formula, symmetry, case, method, remark, result
C4H9PO4S, #7, -, rVV10, doubtful, effective mass of electrons 3.21 mₑ
TiNi4Cd3, I4/mmm, -, r2SCAN meta-GGA, -, formation energy per atom -0.06 eV/atom
BaAg2SiO3Se, #35, biaxially strained by -1% in the (100) plane, DFT (PBEsol), -, mean atomic volume 17.3 Å3/atom
In5AlN3Sb3, #38, -, HSE03, -, D(E) averaged from about 0.4 eV below to about 0.4 eV above EF 0.263 states/eV per atom
ordered Hg0.6Zn0.4S, #119, -, HSE06 hybrid DFT, -, theoretical band gap Eg 1.28 eV
NbSn2, #70, -, r2SCAN meta-GGA, -, ΘD (elastic) 293.2 K
LaNiO6Br, #149, up-up-down magnetic order, TASK, -, magnetic moment per atom 0.07 μ_B/atom
GaAlPSb, #156, "[0001], [11-20] shear strain component = +1.12%", r2SCAN meta-GGA, -, lowest zone-center optical phonon frequency (negative if imaginary) 58.46 1/cm
PbGeO3, #59, -, LMBJ, -, effective mass of electrons 0.48 mₑ
Sr2Fe2BiSbN, Cm, -, DFT (PBEsol), -, mean atomic volume 21.6 Å3/atom
Hf2PtNiSi2, #160, -, B3LYP, -, theoretical band gap Eg 1.73 eV
Fe5Pt3, I4/mmm, -, MACE-MPA-0 (machine-learned potential), -, mean atomic volume 13.6 Å3/atom